{"formula": "Zr2RuZn", "sg": "P4/mmm", "case": "Pt substituting for Ru, 1 in 8", "xc": "r2SCAN", "density of electronic states g(E) within roughly 0.4 eV on either side of the Fermi level [states/eV per atom]": 0.560}
{"formula": "orthorhombic Ba6Mg2In", "sg": "Fmmm, No. 69", "case": "neutral barium vacancy defect (Vac_Ba) (next to 9 Ba, 1 In and 3 Mg), 27-atom cell, chemical potentials of the pure elements", "xc": "HSE06", "remark": "doubtful: it includes the strain energy of another functional's geometry", "energy of formation [eV]": 1.54}
{"formula": "tetragonal MnFe2PdNi2(110) surface", "sg": "P4mm, No. 99", "case": "7.4 Å slab", "xc": "HSE06", "work function φ [eV]": 4.32}
{"formula": "TaNbMoP3", "sg": "Cm", "case": "(010) surface, 6.5 Å film", "xc": "HSE06", "remark": "doubtful: it includes the strain energy of another functional's geometry", "surface energy σ [J/m2]": 2.65}